Relaxed structures from a DFT study of interstitial H in amorphous In-W-Zn oxide (In:W:Zn = 3:1:2)

They can include metastable forms and reference structures, such as a clean host or a free molecule. Learned potentials proposed many of the starting structures, and made any amorphous part.

A periodic cell (HIn30O95W10Zn20, charge -1), relaxed in HSE06:
156
Lattice="12.6122 0 0 0 12.6122 0 0 0 12.6122" pbc="T T T"
Zn 12.225 6.309 0.013
O 9.981 11.892 0.12
Zn 8.348 2.166 0.15
O 1.163 7.521 0.211
O 0.083 0.093 0.395
O 6.043 10.896 0.433
In 8.249 10.654 0.488
Zn 4.208 10.041 0.561
O 7.556 3.849 0.708
O 10.364 6.874 0.714
O 2.416 4.465 0.844
Zn 2.806 6.493 0.816
O 0.924 10.325 0.794
In 8.896 5.455 0.905
W 1.842 12.413 1.088
Zn 5.975 0.314 1.152
In 11.469 10.564 1.19
In 10.886 0.927 1.308
O 5.134 2.304 1.26
O 2.294 1.46 1.434
O 7.074 6.439 1.557
O 3.341 11.396 1.632
O 3.868 8.525 1.742
Zn 1.119 8.604 1.902
O 8.887 1.41 1.992
O 12.351 5.55 1.996
O 9.562 9.924 1.987
O 11.909 2.588 2.074
Zn 10.305 8.061 2.209
In 6.197 4.006 2.292
Zn 3.517 2.677 2.38
O 9.947 4.453 2.469
O 7.189 12.219 2.624
O 11.964 8.911 2.721
O 2.333 6.823 2.75
O 11.108 12.053 2.766
W 11.807 4.164 2.882
O 1.281 12.118 2.909
O 4.349 4.35 3.136
O 7.008 8.892 3.067
O 6.698 2.289 3.445
O 9.069 7.076 3.354
O 5.254 6.976 3.467
W 7.277 7.161 3.473
W 3.778 7.971 3.474
W 8.064 1.163 3.603
O 0.991 3.952 3.636
O 2 9.248 3.677
O 7.128 5.155 3.844
In 6.23 10.76 3.846
In 2.932 11.122 3.81
O 4.677 12.134 3.934
In 9.78 10.449 4.062
Zn 8.88 4.349 4.155
O 4.457 9.478 4.248
O 3.359 2.057 4.261
O 9.175 2.4 4.441
In 12.419 12.318 4.383
In 1.586 5.791 4.451
O 11.31 4.363 4.68
O 9.006 12.435 4.66
In 0.231 8.946 4.767
O 12.508 6.907 4.872
In 1.576 2.504 5.114
O 3.17 7.069 5.109
O 11.688 10.572 5.132
O 6.912 0.692 5.246
O 12.347 1.577 5.156
In 4.469 4.295 5.167
O 7.267 7.412 5.317
In 4.817 1.015 5.356
Zn 10.701 2.577 5.635
O 1.792 11.84 5.552
In 10.832 6.227 5.843
O 6.771 10.776 5.829
O 2.39 4.351 5.895
O 9.142 5.118 5.918
In 8.279 9.238 6.193
O 5.301 2.787 6.289
W 8.141 12.487 6.524
O 5.265 5.572 6.623
O 9.973 7.994 6.561
In 7.368 5.641 6.747
O 1.248 8.614 6.731
O 4.118 12.404 6.928
O 9.026 1.278 7.022
O 2.173 1.634 7
O 9.212 11.142 6.967
In 3.839 7.155 7.142
H 10.495 8.349 7.307
W 2.136 12.39 7.275
O 10.898 2.963 7.461
O 4.899 8.855 7.513
In 5.466 10.836 7.587
O 11.97 6.292 7.739
O 1.998 6.396 7.776
O 0.315 12.447 7.772
O 6.888 12.498 7.892
In 2.052 4.367 8.023
Zn 12.247 1.716 8.14
W 0.524 7.759 8.119
O 2.549 10.85 8.133
In 5.744 3.241 8.223
O 7.629 3.942 8.217
O 7.397 9.586 8.165
O 11.821 8.971 8.269
Zn 9.168 2.673 8.537
Zn 11.462 4.569 8.486
O 7.677 6.575 8.531
O 0.463 3.462 8.849
O 3.832 3.783 8.841
Zn 12.064 10.878 8.792
In 6.293 7.984 8.91
O 4.434 6.875 9.232
Zn 8.836 10.255 9.281
O 2.425 0.49 9.353
O 10.392 11.28 9.519
Zn 3.479 1.994 9.709
O 1.281 8.105 9.706
O 5.466 1.897 9.82
O 10.08 4.129 9.802
Zn 8.402 5.253 9.784
O 5.172 11.288 9.767
O 8.56 1.417 9.912
O 9.457 8.466 9.868
O 11.646 1.216 10.005
In 6.804 0.312 10.063
In 3.089 11.184 10.156
Zn 4.239 5.25 10.286
O 0.791 10.937 10.325
O 2.242 5.083 10.635
In 9.922 0.154 10.79
In 0.766 0.367 10.818
Zn 3.926 7.921 10.814
O 11.16 6.68 10.928
O 7.877 11.242 10.862
In 11.472 3.112 11.011
O 5.963 4.693 11.026
O 6.003 8.356 10.957
Zn 6.193 10.248 11.133
O 0.914 2.309 11.522
O 3.411 2.837 11.504
O 8.442 6.237 11.52
W 9.96 7.932 11.453
O 3.201 9.554 11.481
In 0.899 9.217 11.556
In 5.553 2.845 11.871
W 1.869 3.873 11.882
O 0.037 4.49 12.04
O 11.284 9.161 12.003
O 2.548 12.309 11.978
O 6.805 1.121 12.148
In 6.383 6.59 12.117
O 4.267 6.545 12.185
O 10.201 2.035 12.259
O 8.555 8.71 12.426

A periodic cell (HIn30O95W10Zn20, charge -1), relaxed in r2SCAN:
156
Lattice="12.6122 0 0 0 12.6122 0 0 0 12.6122" pbc="T T T"
Zn 8.375 2.118 0.092
Zn 12.209 6.253 0.068
O 9.991 11.859 0.148
O 8.826 8.884 0.198
O 0.08 12.597 0.317
O 1.057 7.535 0.388
O 5.976 10.95 0.358
Zn 4.228 10.031 0.592
In 8.142 10.87 0.566
O 7.608 3.772 0.687
O 10.359 6.875 0.764
O 2.427 4.424 0.872
Zn 2.663 6.454 0.947
O 1.062 10.281 0.865
In 11.595 10.689 0.927
Zn 5.82 0.354 1.052
In 8.865 5.452 1.07
W 1.902 12.394 1.057
O 5.084 2.244 1.189
In 10.959 0.987 1.257
O 2.191 1.5 1.306
O 6.838 6.143 1.61
O 3.484 11.528 1.614
O 9.001 1.466 1.957
O 12.343 5.624 2.039
Zn 9.655 8.367 1.978
O 3.893 8.713 1.971
O 11.962 2.606 2.059
Zn 0.785 8.622 2.135
In 6.121 3.985 2.197
Zn 3.454 2.581 2.339
O 11.405 9.202 2.419
O 7.142 12.425 2.44
O 8.621 10.196 2.53
O 9.973 4.423 2.6
O 11.223 12.076 2.708
W 11.879 4.187 2.907
O 2.159 6.884 2.858
O 1.379 12.087 2.874
O 6.573 8.701 3.007
O 4.275 4.152 3.13
O 8.799 7.023 3.133
O 6.759 2.314 3.416
W 8.12 1.171 3.544
O 1.124 3.946 3.484
O 5.033 6.729 3.499
W 7.017 7.049 3.53
W 3.646 7.946 3.577
In 6.681 10.724 3.643
O 1.823 9.26 3.776
In 3.054 11.086 3.803
In 10.219 10.499 3.863
O 3.221 1.481 3.997
O 6.945 5.034 3.963
O 4.928 11.824 4.013
Zn 8.739 4.265 4.139
In 12.572 12.42 4.349
O 9.274 2.331 4.441
O 9.017 12.253 4.506
In 1.404 5.779 4.573
O 11.607 4.52 4.735
O 4.179 9.251 4.668
H 9.495 9.069 4.821
In 1.737 2.48 4.967
O 12.424 1.669 5.133
In 4.637 4.735 5.06
O 11.87 10.669 5.148
O 7.027 0.654 5.232
In 4.925 1.009 5.152
O 3.211 6.73 5.198
O 12.557 7.197 5.187
O 7.125 7.349 5.318
In 0.637 9.214 5.545
Zn 10.786 2.759 5.576
O 1.852 11.734 5.554
O 6.984 10.553 5.702
O 9.308 4.946 5.806
O 2.3 4.288 5.854
In 10.76 6.412 5.874
O 5.011 2.873 6.026
In 8.325 9.035 6.39
W 8.309 12.318 6.42
O 5.405 5.557 6.825
O 9.353 10.912 6.836
O 4.205 12.429 6.841
In 7.699 5.705 6.894
O 9.3 1.016 6.968
O 2.193 1.669 6.991
O 9.297 7.348 6.968
O 1.909 8.403 7.038
In 3.775 7.191 7.206
W 2.264 12.407 7.255
O 10.883 2.922 7.436
O 5.021 8.796 7.54
In 5.547 10.774 7.457
O 7.663 3.707 7.749
O 12.26 9.036 7.703
O 0.397 12.406 7.738
O 11.89 6.277 7.838
O 7.028 12.342 7.777
In 5.685 3.408 7.911
In 1.991 4.031 7.892
O 1.939 6.157 7.931
Zn 12.174 1.594 8.051
O 2.651 10.849 8.107
W 0.633 7.527 8.186
O 7.412 9.55 8.285
Zn 9.113 2.62 8.401
Zn 11.431 4.511 8.415
Zn 12.173 10.786 8.705
O 3.807 3.764 8.787
O 0.375 3.367 8.912
O 7.423 6.219 8.889
In 6.311 7.907 9.007
O 2.512 0.479 9.31
O 4.327 6.936 9.307
Zn 8.884 10.179 9.337
O 10.502 11.101 9.521
Zn 3.603 1.962 9.648
O 5.563 1.991 9.656
O 5.242 11.304 9.707
O 8.625 1.345 9.777
O 10.061 4.116 9.779
In 6.822 0.329 9.931
O 11.655 1.106 9.929
O 0.976 7.881 9.877
Zn 8.702 5.433 10.036
Zn 4.17 5.207 10.143
O 9.194 8.382 10.1
In 3.17 11.157 10.137
O 0.874 10.854 10.287
In 9.942 0.068 10.718
In 0.815 0.328 10.73
O 2.263 5.075 10.709
In 11.528 3.06 10.913
Zn 3.956 7.887 10.944
O 7.938 11.272 10.873
O 11.11 6.648 10.965
O 5.771 4.743 11.122
O 6.024 8.356 11.056
Zn 6.236 10.26 11.083
O 0.879 2.253 11.506
O 3.397 2.756 11.46
O 3.22 9.546 11.511
W 10.013 7.931 11.594
In 1.013 9.178 11.638
O 8.393 6.324 11.74
In 5.564 2.817 11.784
W 1.882 3.816 11.904
O 11.385 9.189 11.9
O 2.588 12.282 11.931
O 6.818 1.104 12.051
O 10.219 1.955 12.147
O 0.035 4.456 12.056
In 6.265 6.519 12.203
O 4.178 6.707 12.444

A periodic cell (HIn30O95W10Zn20, charge -1), relaxed in HSE06:
156
Lattice="12.6122 0 0 0 12.6122 0 0 0 12.6122" pbc="T T T"
Zn 8.379 2.143 0.076
Zn 12.224 6.253 0.069
O 9.998 11.867 0.121
O 8.842 8.879 0.196
O 1.074 7.545 0.407
O 5.994 10.951 0.354
O 0.098 12.607 0.364
In 8.159 10.844 0.504
Zn 4.248 10.009 0.603
O 7.657 3.806 0.682
O 2.437 4.423 0.8
O 10.382 6.885 0.752
Zn 2.673 6.446 0.944
O 1.042 10.288 0.857
In 11.59 10.717 0.908
Zn 5.855 0.376 1.013
In 8.894 5.474 1.078
W 1.914 12.367 1.084
O 5.101 2.263 1.152
In 10.949 1.004 1.258
O 2.245 1.446 1.355
O 6.869 6.177 1.6
O 3.462 11.464 1.636
O 8.977 1.427 1.953
O 12.358 5.606 2.026
Zn 9.672 8.384 1.96
O 3.913 8.704 2.029
O 11.952 2.608 2.073
In 6.15 4.01 2.123
Zn 0.742 8.649 2.114
Zn 3.509 2.56 2.39
O 11.378 9.251 2.398
O 8.582 10.277 2.488
O 7.045 12.503 2.503
O 9.991 4.442 2.582
O 11.217 12.098 2.696
W 11.907 4.186 2.909
O 2.205 6.795 2.909
O 1.399 12.044 2.9
O 6.575 8.736 3.016
O 4.343 4.167 3.094
O 8.811 7.061 3.123
O 6.809 2.411 3.401
W 8.092 1.209 3.541
O 1.124 3.955 3.517
O 5.069 6.741 3.487
W 7.041 7.098 3.514
W 3.627 7.877 3.576
In 6.673 10.769 3.64
O 1.789 9.194 3.739
In 10.176 10.553 3.827
In 3.032 10.989 3.815
O 6.965 5.072 3.944
O 3.197 1.541 4.062
Zn 8.777 4.277 4.134
O 4.869 11.76 4.077
In 12.576 12.401 4.327
O 9.279 2.324 4.433
O 8.965 12.271 4.495
O 11.559 4.496 4.703
In 1.395 5.747 4.668
O 4.072 9.122 4.755
H 9.445 9.124 4.768
In 4.901 4.787 4.963
O 12.433 1.618 5.134
In 1.713 2.498 5.065
O 12.527 7.191 5.141
O 11.846 10.658 5.094
O 6.98 0.692 5.219
In 4.861 0.973 5.204
O 3.291 6.528 5.227
O 7.144 7.377 5.285
In 0.594 9.206 5.501
Zn 10.815 2.714 5.57
O 1.838 11.619 5.586
O 6.973 10.57 5.692
O 9.309 4.969 5.816
In 10.763 6.415 5.859
O 4.977 2.905 5.973
O 1.749 4.258 6.095
In 8.333 9.067 6.371
W 8.265 12.333 6.397
O 5.515 5.546 6.809
O 9.327 10.953 6.81
O 9.231 1.033 6.944
In 7.739 5.716 6.925
O 9.319 7.387 6.921
O 4.198 12.364 6.858
O 2.252 1.543 6.978
O 1.87 8.377 6.955
In 3.79 7.21 7.175
W 2.236 12.331 7.259
O 10.896 2.889 7.438
O 5.031 8.786 7.547
In 5.538 10.761 7.455
O 12.266 9.055 7.693
In 5.678 3.421 7.842
O 7.653 3.719 7.772
O 11.94 6.273 7.827
O 7.001 12.336 7.763
O 0.396 12.383 7.75
O 1.995 6.265 8.01
Zn 12.17 1.576 8.093
In 1.916 4.192 8.117
W 0.625 7.566 8.182
O 2.66 10.807 8.151
O 7.417 9.54 8.264
Zn 9.101 2.619 8.398
Zn 11.399 4.502 8.402
O 3.809 3.767 8.736
Zn 12.174 10.788 8.749
O 7.486 6.258 8.896
O 0.318 3.369 9.026
In 6.328 7.904 8.998
O 2.497 0.453 9.329
O 4.371 6.922 9.287
Zn 8.873 10.184 9.335
O 10.487 11.112 9.515
Zn 3.612 1.942 9.56
O 5.566 1.995 9.61
O 5.24 11.317 9.715
O 8.636 1.319 9.766
O 10.059 4.107 9.786
In 6.825 0.336 9.907
O 0.944 7.941 9.864
O 11.686 1.083 9.972
Zn 4.219 5.192 10.115
Zn 8.72 5.437 10.066
O 9.225 8.401 10.117
In 3.177 11.163 10.156
O 0.869 10.867 10.328
O 2.271 5.029 10.621
In 9.954 0.07 10.711
In 0.843 0.33 10.774
In 11.538 3.058 10.909
Zn 3.981 7.88 10.924
O 7.927 11.273 10.869
O 11.11 6.654 10.955
O 6.042 8.352 11.041
Zn 6.221 10.266 11.072
O 5.769 4.738 11.164
O 3.381 2.741 11.398
O 3.234 9.538 11.508
O 0.882 2.24 11.581
W 10.034 7.93 11.596
In 1.027 9.187 11.648
In 5.523 2.796 11.737
O 8.407 6.343 11.754
W 1.883 3.807 11.858
O 11.395 9.18 11.909
O 6.82 1.135 12.012
O 0.061 4.471 12.006
O 2.597 12.264 11.965
O 10.23 1.968 12.15
In 6.28 6.528 12.203
O 4.199 6.737 12.454

A periodic cell (HIn30O95W10Zn20, charge -1), relaxed in r2SCAN:
156
Lattice="12.6122 0 0 0 12.6122 0 0 0 12.6122" pbc="T T T"
Zn 8.388 2.129 0.139
O 8.859 8.952 0.141
Zn 12.204 6.249 0.18
O 9.992 11.91 0.172
O 0.101 0.014 0.302
O 1.058 7.55 0.436
O 5.981 10.92 0.364
Zn 4.249 10.013 0.627
In 8.137 10.924 0.627
O 7.522 3.764 0.675
O 10.318 6.895 0.758
O 2.397 4.441 0.948
O 1.101 10.32 0.859
In 11.625 10.738 0.876
In 8.819 5.456 1.049
Zn 2.652 6.46 0.996
Zn 5.811 0.343 1.098
W 1.941 12.394 1.059
O 5.098 2.236 1.243
In 10.975 1.029 1.254
O 2.183 1.51 1.318
O 6.795 6.119 1.65
O 3.533 11.555 1.617
Zn 9.66 8.412 1.918
O 9.012 1.499 2.015
O 11.998 2.632 2.039
O 3.871 8.707 2.017
Zn 0.767 8.657 2.145
O 12.284 5.732 2.178
Zn 3.469 2.579 2.346
In 6.169 3.963 2.329
O 11.422 9.252 2.345
O 7.178 12.386 2.433
O 9.92 4.411 2.516
O 8.646 10.165 2.566
O 11.283 12.127 2.696
W 11.827 4.195 2.912
O 2.132 6.867 2.915
O 1.436 12.064 2.879
O 8.747 7.065 3.072
O 6.541 8.708 3.078
O 4.285 4.138 3.178
O 6.67 2.216 3.472
W 8.123 1.188 3.594
O 1.054 4.016 3.579
O 5.013 6.708 3.554
W 6.973 7.04 3.562
W 3.608 7.918 3.616
In 6.733 10.724 3.714
O 1.789 9.242 3.801
In 10.286 10.559 3.814
In 3.07 11.04 3.822
O 3.201 1.497 4.01
O 7.066 5.029 4.035
O 4.939 11.782 4.045
H 9.394 8.107 4.189
Zn 9.005 4.499 4.287
In 0.032 12.398 4.347
O 9.156 2.426 4.51
O 9.056 12.284 4.507
O 11.379 4.303 4.675
In 1.27 5.839 4.67
O 4.124 9.216 4.728
O 9.792 8.752 4.815
In 1.714 2.491 4.979
In 4.925 0.987 5.13
In 4.407 4.688 5.136
O 11.898 10.682 5.149
O 7.025 0.573 5.248
O 12.445 1.608 5.184
O 3.144 6.718 5.234
O 7.155 7.327 5.352
O 12.51 7.184 5.502
Zn 10.777 2.577 5.569
In 0.625 9.203 5.597
O 1.891 11.747 5.578
O 7.053 10.486 5.769
O 2.268 4.291 5.895
O 4.957 2.833 6.044
O 9.327 5.39 5.962
In 10.489 7.112 6.394
W 8.322 12.272 6.447
In 8.379 8.96 6.611
O 5.271 5.537 6.831
In 7.422 5.502 6.755
O 9.407 10.892 6.816
O 4.227 12.454 6.876
O 9.31 0.987 6.968
O 2.182 1.687 7.016
O 1.932 8.441 7.102
In 3.749 7.225 7.223
W 2.279 12.425 7.281
O 10.828 2.9 7.414
O 5.062 8.78 7.541
In 5.561 10.773 7.504
O 7.559 3.607 7.701
O 12.255 9.052 7.751
O 7.061 12.332 7.815
O 0.408 12.412 7.766
In 1.963 4.001 7.939
O 1.896 6.138 7.941
In 5.605 3.184 7.96
Zn 12.145 1.593 8.06
O 11.809 6.376 8.086
O 2.674 10.867 8.131
W 0.653 7.538 8.241
Zn 11.346 4.533 8.289
Zn 9.081 2.617 8.405
O 7.386 9.598 8.43
O 7.628 6.347 8.652
Zn 12.173 10.799 8.74
O 3.769 3.713 8.839
O 0.288 3.407 8.893
In 6.315 7.865 9.012
O 2.506 0.488 9.34
O 4.328 6.918 9.313
Zn 8.895 10.187 9.462
O 10.504 11.138 9.563
O 5.529 1.941 9.734
O 10.025 4.133 9.737
O 5.249 11.293 9.743
O 8.593 1.358 9.79
Zn 3.561 1.953 9.811
O 11.65 1.139 9.946
O 1.063 7.904 9.915
In 6.815 0.303 9.999
Zn 8.696 5.49 9.981
Zn 4.149 5.184 10.142
O 9.282 8.337 10.055
In 3.177 11.162 10.163
O 0.889 10.863 10.315
In 9.938 0.121 10.741
In 0.799 0.333 10.746
O 2.247 5.078 10.755
In 11.535 3.129 10.875
O 7.943 11.281 10.937
O 11.162 6.643 11.032
Zn 3.957 7.873 10.956
O 5.789 4.752 11.069
O 6.033 8.311 11.06
Zn 6.257 10.218 11.104
O 0.92 2.29 11.446
O 3.247 9.542 11.534
O 3.438 2.811 11.568
W 10.062 7.946 11.595
O 8.364 6.316 11.715
In 1.05 9.176 11.662
In 5.624 2.862 11.872
O 11.425 9.209 11.876
O 2.621 12.311 11.936
W 1.879 3.832 11.967
O 6.832 1.103 12.102
O 0.021 4.445 12.145
O 10.225 2.011 12.152
In 6.237 6.489 12.229
O 4.158 6.697 12.468

A periodic cell (HIn30O95W10Zn20, charge -1), relaxed in HSE06:
156
Lattice="12.6122 0 0 0 12.6122 0 0 0 12.6122" pbc="T T T"
O 8.867 8.95 0.134
Zn 8.387 2.154 0.168
Zn 12.207 6.25 0.183
O 9.992 11.91 0.159
O 0.106 0.022 0.327
O 1.058 7.564 0.434
O 5.997 10.917 0.366
Zn 4.256 10.002 0.627
In 8.146 10.901 0.598
O 7.532 3.793 0.697
O 10.319 6.898 0.749
O 1.082 10.329 0.844
O 2.387 4.453 0.904
In 11.617 10.749 0.858
Zn 2.66 6.475 0.977
Zn 5.849 0.361 1.086
In 8.807 5.487 1.062
W 1.942 12.373 1.072
O 5.115 2.252 1.237
In 10.969 1.03 1.264
O 2.207 1.468 1.35
O 6.798 6.158 1.633
O 3.51 11.516 1.623
Zn 9.665 8.424 1.913
O 9.008 1.47 2.024
O 11.974 2.653 2.033
O 3.87 8.693 2.026
Zn 0.753 8.683 2.127
O 12.279 5.714 2.183
In 6.175 3.999 2.325
O 11.41 9.283 2.326
Zn 3.516 2.545 2.377
O 9.916 4.434 2.505
O 8.635 10.201 2.538
O 7.143 12.41 2.472
O 11.286 12.138 2.696
W 11.802 4.196 2.916
O 2.164 6.829 2.918
O 1.446 12.033 2.893
O 8.74 7.096 3.07
O 6.543 8.721 3.107
O 4.307 4.137 3.194
O 6.707 2.262 3.454
O 5.028 6.719 3.547
W 8.106 1.198 3.597
O 1.012 4.018 3.626
W 6.98 7.057 3.574
W 3.609 7.89 3.607
In 6.728 10.738 3.717
O 1.776 9.209 3.787
In 10.27 10.587 3.79
In 3.061 10.993 3.827
O 3.206 1.521 4.048
O 7.088 5.059 3.998
O 4.912 11.75 4.073
H 9.368 8.151 4.184
Zn 9.012 4.493 4.298
In 0.042 12.379 4.338
O 9.159 2.406 4.508
O 9.029 12.279 4.513
O 11.328 4.276 4.664
In 1.285 5.833 4.673
O 4.093 9.178 4.731
O 9.772 8.799 4.793
In 1.702 2.486 5.002
O 11.903 10.665 5.114
O 7.001 0.585 5.233
In 4.889 0.94 5.175
O 12.456 1.583 5.162
In 4.405 4.646 5.155
O 3.149 6.697 5.232
O 7.168 7.335 5.347
O 12.488 7.161 5.465
Zn 10.784 2.542 5.582
In 0.592 9.166 5.559
O 1.896 11.72 5.592
O 7.062 10.501 5.766
O 2.278 4.274 5.911
O 9.303 5.395 5.98
O 4.984 2.803 6.053
In 10.473 7.104 6.398
W 8.295 12.277 6.435
In 8.412 8.988 6.603
In 7.415 5.507 6.781
O 5.281 5.552 6.793
O 9.395 10.929 6.832
O 9.249 1.006 6.946
O 4.218 12.415 6.899
O 2.201 1.636 7.005
O 1.901 8.433 7.067
In 3.75 7.246 7.2
W 2.259 12.396 7.284
O 10.84 2.873 7.43
In 5.565 10.771 7.513
O 5.051 8.793 7.552
O 7.549 3.63 7.75
O 12.252 9.042 7.76
O 7.038 12.334 7.804
O 0.41 12.404 7.771
O 1.909 6.167 7.933
In 5.622 3.127 7.959
In 1.988 4.058 7.958
Zn 12.177 1.601 8.095
O 11.836 6.366 8.061
W 0.647 7.55 8.233
O 2.659 10.861 8.153
Zn 11.367 4.512 8.308
Zn 9.084 2.618 8.412
O 7.395 9.588 8.41
O 7.633 6.365 8.657
O 3.794 3.704 8.815
Zn 12.17 10.799 8.763
O 0.329 3.402 8.873
In 6.315 7.872 8.997
O 4.342 6.916 9.286
O 2.493 0.48 9.354
Zn 8.89 10.191 9.47
O 10.499 11.151 9.574
O 5.529 1.921 9.73
O 8.601 1.335 9.784
Zn 3.56 1.948 9.796
O 10.046 4.133 9.753
O 5.243 11.299 9.751
O 1.059 7.918 9.895
In 6.822 0.301 10.001
O 11.669 1.146 9.979
Zn 8.71 5.502 9.986
Zn 4.182 5.18 10.116
O 9.3 8.345 10.066
In 3.174 11.17 10.168
O 0.881 10.875 10.339
In 9.948 0.128 10.742
O 2.26 5.063 10.718
In 0.812 0.337 10.775
In 11.527 3.121 10.905
Zn 3.965 7.874 10.932
O 7.931 11.281 10.936
O 11.156 6.652 11.026
O 6.038 8.307 11.038
O 5.79 4.747 11.094
Zn 6.243 10.22 11.101
O 0.926 2.296 11.463
O 3.245 9.543 11.519
O 3.434 2.814 11.554
W 10.069 7.943 11.597
O 8.367 6.326 11.717
In 1.05 9.181 11.657
In 5.608 2.862 11.872
W 1.884 3.841 11.936
O 11.426 9.2 11.88
O 2.617 12.3 11.956
O 6.836 1.132 12.091
O 0.033 4.458 12.105
O 10.223 2.009 12.167
In 6.24 6.497 12.222
O 4.169 6.711 12.449
